Calculated properties

Calculations on CrPbS2 (P4/nmm, No. 129) with mBEEF yield a net magnetic moment of 1.0 μB/atom.
With HSEsol, we obtain for Hf3Pt2NiAl3 (P-62m) (+1.6% uniaxial strain along [0001]) a density of states within about 0.2 eV of the Fermi level of 0.241 states/eV per atom.
Calculations on Zr2IrRu3 (R-3m) (+1.5% biaxial strain in the (0001) plane) with HSEsol (remark: doubtful: the average over energy may be far from the value at the Fermi level itself, and can even change the other way) yield a density of states within about 0.2 eV of the Fermi level of 0.665 states/eV per atom.
Experiment gives unstrained CdSe (P63mc) an electron mass of 0.13 m_e (at Γ). With OFR2, we obtain for wurtzite CdSe (P63mc) (-1.2% uniaxial strain along [1-100]) a mean electron effective mass of 0.08 m_e.